Simulation summary

Ga₀.₆₈₇₅In₀.₃₁₂₅As/Al₀.₁₂₅Ga₀.₈₇₅As₀.₉₃₇₅Sb₀.₀₆₂₅ interface on GaAs(001)
functional: HSE06 + SOC
band offset CBM(second layer) − CBM(first layer): 0.346 eV
band offset VBM(first layer) − VBM(second layer): 0.0845 eV
calculated band gap Eg of the first layer: 0.878 eV
calculated band gap Eg of the second layer: 1.31 eV

In0.9375Ga0.0625As0.5P0.5/InP on InP(001)
functional: HSE06 + SOC
band offset CBM(second layer) − CBM(first layer): 0.232 eV
band offset VBM(first layer) − VBM(second layer): 0.298 eV
calculated band gap Eg of the first layer: 0.854 eV
calculated band gap Eg of the second layer: 1.38 eV

Al0.1875Ga0.8125As0.8125Sb0.1875/Al0.25Ga0.75As0.9375Sb0.0625 on GaAs(001)
functional: HSE06 + SOC
band offset CBM(second layer) − CBM(first layer): -0.000413 eV
band offset VBM(first layer) − VBM(second layer): 0.221 eV
calculated band gap Eg of the first layer: 1.27 eV
calculated band gap Eg of the second layer: 1.49 eV

GaAs/In₀.₀₆₂₅Al₀.₂₅Ga₀.₆₈₇₅As interface on GaAs(001)
functional: HSE06 + SOC
band offset CBM(second layer) − CBM(first layer): 0.134 eV
band offset VBM(first layer) − VBM(second layer): 0.109 eV
calculated band gap Eg of the first layer: 1.30 eV
calculated band gap Eg of the second layer: 1.55 eV

Zn₀.₅Mg₀.₅S₀.₆₂₅Se₀.₃₇₅/Zn₀.₈₇₅Mg₀.₁₂₅Se₀.₆₂₅Te₀.₃₇₅ interface on GaAs(001)
functional: HSE06 + SOC
band offset CBM(second layer) − CBM(first layer): -0.0438 eV
band offset VBM(first layer) − VBM(second layer): -1.35 eV
calculated band gap Eg of the first layer: 3.33 eV
calculated band gap Eg of the second layer: 1.93 eV

LaGa₀.₅Al₀.₅O₃/NaTaO₃ interface on NaTaO₃(001)
functional: a dielectric-dependent hybrid + SOC
remark: this method failed a lab check: barrier for electrons
band offset CBM(second layer) − CBM(first layer): -1.54 eV

SrHfO₃/KNb₀.₇₅Ta₀.₂₅O₃ interface on PbHfO₃(001)
functional: a dielectric-dependent hybrid + SOC
remark: this method failed a lab check: barrier for electrons
band offset CBM(second layer) − CBM(first layer): -2.89 eV

In0.5Ga0.5P/In0.1875Al0.75Ga0.0625P on GaAs(001)
functional: HSE06 + SOC
band offset CBM(second layer) − CBM(first layer): -0.273 eV
band offset VBM(first layer) − VBM(second layer): 0.332 eV
calculated band gap Eg of the first layer: 1.94 eV
calculated band gap Eg of the second layer: 2.00 eV

Si/Ge0.3125Si0.6875 interface on Ge0.3125Si0.6875(001)
functional: HSE06 + SOC
band offset CBM(second layer) − CBM(first layer): 0.252 eV
band offset VBM(first layer) − VBM(second layer): -0.170 eV
calculated band gap Eg of the first layer: 0.918 eV
calculated band gap Eg of the second layer: 1.00 eV

β-Al0.25In0.5Ga1.25O3/β-Ga1.75In0.25O3 interface on β-Ga1.75In0.25O3(010)
functional: a dielectric-dependent hybrid + SOC
band offset CBM(second layer) − CBM(first layer): 0.0398 eV
calculated band gap Eg of the first layer: 4.57 eV
calculated band gap Eg of the second layer: 4.75 eV

Al0.6875In0.3125Sb/InSb0.8125P0.1875 interface on InSb0.8125P0.1875(001)
functional: HSE06 + SOC
band offset CBM(second layer) − CBM(first layer): -0.870 eV
band offset VBM(first layer) − VBM(second layer): -0.106 eV
calculated band gap Eg of the first layer: 1.10 eV
calculated band gap Eg of the second layer: 0.124 eV

AlAs/GaSb₀.₁₈₇₅As₀.₈₁₂₅ interface on GaAs(001)
functional: HSE06 + SOC
band offset CBM(second layer) − CBM(first layer): -0.0795 eV
band offset VBM(first layer) − VBM(second layer): -0.903 eV
calculated band gap Eg of the first layer: 1.97 eV
calculated band gap Eg of the second layer: 0.989 eV